DFT results

With r2SCAN with a full core hole, we obtain for an O atom (neighbours Ga at 1.90 Å (which has 4 O), Zn at 1.98 Å (4 O), Zn at 1.99 Å (4 O), Zn at 2.03 Å (4 O)) in Ga-Zn-O in the amorphous phase (Ga:Zn at. ratio 1:1) (quenched structure 7, no defects, broadening of 1 eV, energy axis shifted so the ZnO peak matches experiment) (remark: not checked against measurements; a learned potential made the glass) an O K-edge XANES peak height (absolute cross section, peak 1 of 2) of 1.31 Mb and an O K-edge XAS intensity at the top of peak 2 of 2 (as a cross section) of 0.91 Mb.
With r2SCAN with half a core hole, we obtain for an O atom (neighbours Zn at 1.96 Å (which has 4 O), Zn at 1.98 Å (4 O), Zn at 2.13 Å (4 O), In at 2.17 Å (5 O); 2.84 Å from the defect) at an O vacancy (charge 0; the missing O was bonded to 4 Zn; nearest metals Zn at 1.7 Å, Zn at 1.9 Å, Zn at 2.1 Å, Zn at 2.8 Å and Zn at 2.9 Å) in In-Zn-O in the amorphous phase (In:Zn at. ratio 1:5) (convolved with a 1 eV broadening function, energies calibrated on the observed peak of ZnO) (remark: not checked against measurements; a learned potential made the glass; it may ionize in a larger cell) an O K-edge XANES peak height (absolute cross section, peak 1 of 5) of 0.95 Mb, an O K-edge XAS intensity at the top of peak 2 of 5 (as a cross section) of 1.05 Mb, an absolute height of the 3rd of 5 oxygen K-edge absorption peaks of 1.09 Mb, a cross section at the 4th of 5 maxima in the O K-edge XANES of 0.55 Mb and a cross section at the 5th of 5 maxima in the O K-edge XANES of 0.46 Mb.
Calculations on an O atom (neighbours Ga at 1.93 Å (which has 4 O), Zn at 2.01 Å (4 O), In at 2.18 Å (6 O), In at 2.20 Å (6 O)) in amorphous In-Ga-Zn oxide (In:Ga:Zn = 1:3:2) (defect-free, quenched sample 8, 1 eV broadening, energy scale calibrated to ZnO's measured peak) with r2SCAN with a full core hole (remark: not checked against measurements; a learned potential made the glass) yield an O K-edge XANES peak height (absolute cross section, peak 1 of 3) of 1.01 Mb, an O K-edge XAS intensity at the top of peak 2 of 3 (as a cross section) of 0.96 Mb and an absolute height of the 3rd of 3 oxygen K-edge absorption peaks of 1.14 Mb.
With r2SCAN with half a core hole, we obtain for an O atom (of a hydroxyl; neighbours Zn at 2.00 Å (which has 5 O), Zn at 2.05 Å (4 O), In at 2.21 Å (5 O); H at 1.001 Å; 1.0 Å from the defect) at interstitial H (charge +1; as a hydroxyl; nearest metals Zn at 2.4 Å, Zn at 2.4 Å, In at 2.5 Å, Ga at 2.6 Å and Ga at 2.9 Å) in a-InGaZnO₄ model prepared by cooling at 3 K/ps (convolved with a 1 eV broadening function, energies calibrated on the observed peak of ZnO) (remark: not checked against measurements; a learned potential made the glass; includes a lasting rearrangement of the glass) an O K-edge XANES peak height (absolute cross section, peak 1 of 2) of 1.49 Mb and an O K-edge XAS intensity at the top of peak 2 of 2 (as a cross section) of 0.49 Mb.
Calculations on an O atom (neighbours Zn at 1.93 Å (which has 4 O), Zn at 2.04 Å (4 O), In at 2.21 Å (5 O), In at 2.47 Å (6 O); 2.46 Å from the defect) at an O vacancy (charge 0; the missing O was bonded to 2 In and 2 Zn; nearest metals Zn at 1.7 Å, In at 1.8 Å, In at 2.1 Å, Zn at 2.3 Å and Zn at 3.0 Å) in In-Zn-O in the amorphous phase (In:Zn at. ratio 1:1) (convolved with a 1 eV broadening function, energies calibrated on the observed peak of ZnO) with r2SCAN with half a core hole (remark: not checked against measurements; a learned potential made the glass) yield an O K-edge XANES peak height (absolute cross section, peak 1 of 3) of 1.12 Mb, an O K-edge XAS intensity at the top of peak 2 of 3 (as a cross section) of 1.08 Mb and an absolute height of the 3rd of 3 oxygen K-edge absorption peaks of 0.78 Mb.
Calculations on an O atom (neighbours Ga at 1.85 Å (which has 4 O), Ga at 1.86 Å (5 O), Zn at 1.91 Å (4 O)) in amorphous In-Ga-Zn-O (In:Ga:Zn = 2:1:3) (quenched structure 1, no defects, broadening of 1 eV, energy axis shifted so the ZnO peak matches experiment) with r2SCAN with half a core hole (remark: not checked against measurements; a learned potential made the glass) yield an O K-edge XANES peak height (absolute cross section, peak 1 of 4) of 1.22 Mb, an O K-edge XAS intensity at the top of peak 2 of 4 (as a cross section) of 0.91 Mb, an absolute height of the 3rd of 4 oxygen K-edge absorption peaks of 0.82 Mb and a cross section at the 4th of 4 maxima in the O K-edge XANES of 0.59 Mb.
With r2SCAN with a full core hole, we obtain for an O atom (of a hydroxyl; neighbours Ga at 2.03 Å (which has 5 O), Ga at 2.05 Å (6 O), Ga at 2.28 Å (6 O); H at 0.978 Å; 0.98 Å from the defect) at interstitial H (charge +1; as a hydroxyl; nearest metals Ga at 2.4 Å, Ga at 2.5 Å, In at 2.7 Å, Ga at 2.9 Å and Ga at 3.0 Å) in amorphous In-Ga-Zn-O (In:Ga:Zn = 2:3:1) (convolved with a 1 eV broadening function, energies calibrated on the observed peak of ZnO) (remark: not checked against measurements; a learned potential made the glass) an O K-edge XANES peak height (absolute cross section, peak 1 of 2) of 1.79 Mb and an O K-edge XAS intensity at the top of peak 2 of 2 (as a cross section) of 1.26 Mb.
Calculations on an O atom (neighbours In at 2.13 Å (which has 6 O), In at 2.14 Å (6 O), In at 2.14 Å (6 O), In at 2.30 Å (6 O)) in In-Ga-O in the amorphous phase (In:Ga at. ratio 3:1) (quenched structure 5, no defects, broadening of 1 eV, energy axis shifted so the ZnO peak matches experiment) with LAK with a full core hole on r2SCAN geometries (remark: not checked against measurements; a learned potential made the glass) yield an O K-edge XANES peak height (absolute cross section, peak 1 of 2) of 1.15 Mb and an O K-edge XAS intensity at the top of peak 2 of 2 (as a cross section) of 0.85 Mb.
With r2SCAN with a full core hole, we obtain for an O atom (neighbours Ga at 1.86 Å (which has 4 O), Zn at 2.01 Å (4 O), Zn at 2.01 Å (4 O), Zn at 2.18 Å (4 O); 2.73 Å from the defect) at an O vacancy (charge +2; the missing O was bonded to 4 Zn; nearest metals Zn at 2.1 Å, Zn at 2.4 Å, Zn at 2.5 Å, Zn at 2.9 Å and Ga at 3.0 Å) in Ga-Zn-O in the amorphous phase (Ga:Zn at. ratio 1:2) (convolved with a 1 eV broadening function, energies calibrated on the observed peak of ZnO) (remark: not checked against measurements; a learned potential made the glass; includes a lasting rearrangement of the glass) an O K-edge XANES peak height (absolute cross section, peak 1 of 3) of 0.99 Mb, an O K-edge XAS intensity at the top of peak 2 of 3 (as a cross section) of 1.15 Mb and an absolute height of the 3rd of 3 oxygen K-edge absorption peaks of 0.36 Mb.
With r2SCAN with a full core hole, we obtain for an O atom (neighbours In at 2.06 Å (which has 6 O), In at 2.07 Å (5 O), In at 2.14 Å (5 O)) in amorphous In-Ga-Zn-O (In:Ga:Zn = 3:1:1) (quenched structure 6, no defects, broadening of 1 eV, energy axis shifted so the ZnO peak matches experiment) (remark: not checked against measurements; a learned potential made the glass) an O K-edge XANES peak height (absolute cross section, peak 1 of 2) of 1.05 Mb and an O K-edge XAS intensity at the top of peak 2 of 2 (as a cross section) of 0.54 Mb.
Calculations on an O atom (neighbours Ga at 1.88 Å (which has 4 O), Ga at 1.90 Å (4 O), Ga at 1.93 Å (4 O); 3.81 Å from the defect) at an O vacancy (charge +2; the missing O was bonded to 3 Ga; nearest metals Ga at 1.7 Å, Ga at 2.1 Å, Ga at 2.2 Å, Ga at 2.5 Å and Ga at 3.3 Å) in amorphous In-Ga oxide (In:Ga = 1:5) (1 eV broadening, energy scale calibrated to ZnO's measured peak) with r2SCAN with half a core hole (remark: not checked against measurements; a learned potential made the glass) yield an O K-edge XANES peak height (absolute cross section, peak 1 of 3) of 1.16 Mb, an O K-edge XAS intensity at the top of peak 2 of 3 (as a cross section) of 1.29 Mb and an absolute height of the 3rd of 3 oxygen K-edge absorption peaks of 0.84 Mb.
Calculations on an O atom (neighbours Zn at 1.92 Å (which has 4 O), Zn at 1.95 Å (4 O), Zn at 1.96 Å (4 O), In at 2.13 Å (5 O)) in amorphous In-Ga-Zn-O (In:Ga:Zn = 2:1:2) (quenched structure 5, no defects, broadening of 1 eV, energy axis shifted so the ZnO peak matches experiment) with r2SCAN with a full core hole (remark: not checked against measurements; a learned potential made the glass) yield an O K-edge XANES peak height (absolute cross section, peak 1 of 4) of 1.00 Mb, an O K-edge XAS intensity at the top of peak 2 of 4 (as a cross section) of 0.79 Mb, an absolute height of the 3rd of 4 oxygen K-edge absorption peaks of 0.78 Mb and a cross section at the 4th of 4 maxima in the O K-edge XANES of 0.53 Mb.
With LAK with a full core hole on r2SCAN geometries, we obtain for an O atom (neighbours Ga at 1.92 Å (which has 5 O), Ga at 1.94 Å (4 O), In at 2.06 Å (5 O)) in In-Ga-O in the amorphous phase (In:Ga at. ratio 2:1) (quenched structure 5, no defects, broadening of 1 eV, energy axis shifted so the ZnO peak matches experiment) (remark: not checked against measurements; a learned potential made the glass) an O K-edge XANES peak height (absolute cross section, peak 1 of 2) of 1.20 Mb and an O K-edge XAS intensity at the top of peak 2 of 2 (as a cross section) of 0.83 Mb.
Calculations on an O atom (neighbours Ga at 1.93 Å (which has 4 O), Zn at 1.97 Å (4 O), In at 2.24 Å (5 O), In at 2.25 Å (4 O); 2.79 Å from the defect) at an O vacancy (charge 0; the missing O was bonded to 1 In and 2 Ga; nearest metals In at 1.1 Å, Ga at 1.5 Å, Ga at 3.2 Å, Ga at 3.3 Å and Ga at 3.4 Å) in amorphous In-Ga-Zn oxide (In:Ga:Zn = 1:4:1) (1 eV broadening, energy scale calibrated to ZnO's measured peak) with r2SCAN with a full core hole (remark: not checked against measurements; a learned potential made the glass; includes a lasting rearrangement of the glass) yield an O K-edge XANES peak height (absolute cross section, peak 1 of 4) of 0.95 Mb, an O K-edge XAS intensity at the top of peak 2 of 4 (as a cross section) of 0.79 Mb, an absolute height of the 3rd of 4 oxygen K-edge absorption peaks of 1.04 Mb and a cross section at the 4th of 4 maxima in the O K-edge XANES of 0.52 Mb.
With r2SCAN with a full core hole, we obtain for an O atom (neighbours Zn at 2.02 Å (which has 4 O), Zn at 2.06 Å (4 O), Zn at 2.09 Å (4 O), In at 2.12 Å (5 O); 2.34 Å from the defect) at an O vacancy (charge +2; the missing O was bonded to 3 In and 2 Zn; nearest metals Zn at 2.2 Å, In at 2.4 Å, In at 2.4 Å, Zn at 2.4 Å and In at 2.6 Å) in amorphous In-Zn oxide (In:Zn = 1:2) (1 eV broadening, energy scale calibrated to ZnO's measured peak) (remark: not checked against measurements; a learned potential made the glass) an O K-edge XANES peak height (absolute cross section, peak 1 of 2) of 1.29 Mb and an O K-edge XAS intensity at the top of peak 2 of 2 (as a cross section) of 0.56 Mb.
With r2SCAN with a full core hole, we obtain for an O atom (neighbours Ga at 1.83 Å (which has 4 O), In at 2.13 Å (5 O), In at 2.16 Å (5 O)) in amorphous In-Ga-Zn-O (In:Ga:Zn = 2:1:1) (quenched structure 7, no defects, broadening of 1 eV, energy axis shifted so the ZnO peak matches experiment) (remark: not checked against measurements; a learned potential made the glass) an O K-edge XANES peak height (absolute cross section, peak 1 of 4) of 1.03 Mb, an O K-edge XAS intensity at the top of peak 2 of 4 (as a cross section) of 1.02 Mb, an absolute height of the 3rd of 4 oxygen K-edge absorption peaks of 0.78 Mb and a cross section at the 4th of 4 maxima in the O K-edge XANES of 0.44 Mb.
Calculations on an O atom (of a hydroxyl; neighbours In at 2.01 Å (which has 5 O), In at 2.16 Å (6 O), In at 2.49 Å (5 O); H at 1.043 Å; 1.04 Å from the defect) at interstitial H (charge +1; as a hydroxyl; nearest metals In at 2.5 Å, In at 2.6 Å, In at 2.6 Å, In at 2.7 Å and In at 3.2 Å) in amorphous In-Ga-Zn oxide (In:Ga:Zn = 10:1:1) (1 eV broadening, energy scale calibrated to ZnO's measured peak) with r2SCAN with half a core hole (remark: not checked against measurements; a learned potential made the glass) yield an O K-edge XANES peak height (absolute cross section, peak 1 of 2) of 0.68 Mb and an O K-edge XAS intensity at the top of peak 2 of 2 (as a cross section) of 1.27 Mb.
Calculations on an O atom (of a hydroxyl; neighbours Ga at 1.93 Å (which has 4 O), Zn at 2.06 Å (4 O), In at 2.31 Å (6 O); H at 0.982 Å; 0.98 Å from the defect) at interstitial H (charge +1; as a hydroxyl; nearest metals Ga at 2.4 Å, Zn at 2.5 Å, Ga at 2.7 Å, Zn at 2.8 Å and In at 2.9 Å) in amorphous In-Ga-Zn-O (In:Ga:Zn = 1:1:2) (convolved with a 1 eV broadening function, energies calibrated on the observed peak of ZnO) with r2SCAN with half a core hole (remark: not checked against measurements; a learned potential made the glass) yield a maximum cross section σ_max of the sole O K-edge absorption peak of 1.38 Mb.
Calculations on an O atom (neighbours Ga at 1.90 Å (which has 5 O), Zn at 1.99 Å (4 O), Zn at 2.01 Å (4 O), Zn at 2.03 Å (4 O)) in Ga-Zn-O in the amorphous phase (Ga:Zn at. ratio 2:1) (quenched structure 6, no defects, broadening of 1 eV, energy axis shifted so the ZnO peak matches experiment) with LAK with a full core hole on r2SCAN geometries (remark: not checked against measurements; a learned potential made the glass) yield an O K-edge XANES peak height (absolute cross section, peak 1 of 3) of 1.16 Mb, an O K-edge XAS intensity at the top of peak 2 of 3 (as a cross section) of 0.64 Mb and an absolute height of the 3rd of 3 oxygen K-edge absorption peaks of 0.57 Mb.
With r2SCAN with half a core hole, we obtain for an O atom (neighbours Ga at 1.82 Å (which has 5 O), Zn at 1.91 Å (4 O), Zn at 1.93 Å (5 O)) in amorphous In-Ga-Zn-O (In:Ga:Zn = 3:2:1) (quenched structure 4, no defects, broadening of 1 eV, energy axis shifted so the ZnO peak matches experiment) (remark: not checked against measurements; a learned potential made the glass) an O K-edge XANES peak height (absolute cross section, peak 1 of 3) of 1.26 Mb, an O K-edge XAS intensity at the top of peak 2 of 3 (as a cross section) of 0.87 Mb and an absolute height of the 3rd of 3 oxygen K-edge absorption peaks of 0.45 Mb.